## α-quartz SiO2 (P3221), B on Si's site next to C on O's site, charge -1, spin 1, about C1 symmetry, nucleus: O with 1 B at 1.47 Å and 1 Si at 1.57 Å, 2.5 Å from the atom with the most spin
DD-PBE0 on HSE06 geometries results
¹⁷O isotropic hyperfine coupling constant: -10.2 MHz
axial component of the ¹⁷O hyperfine tensor, (A∥ − A_iso)/2: -1.91 MHz
¹⁷O nuclear quadrupole coupling e²Qq/h: -6.06 MHz
atomic spin population (Voronoi partitioning): 0.026 electrons

## monoclinic HfO2 (P21/c), interstitial B, charge +2, spin 1/2, about C1 symmetry, nucleus: O with 1 B at 1.48 Å and 3 Hf at 2.20 to 2.26 Å, 1.48 Å from the atom with the most spin
r2SCAN on HSE06 geometries results
remark: this charge is never the stable one; in a test radical the isotropic part was over 25% off the all-electron value
¹⁷O isotropic hyperfine coupling constant: -20.4 MHz
axial component of the ¹⁷O hyperfine tensor, (A∥ − A_iso)/2: -6.06 MHz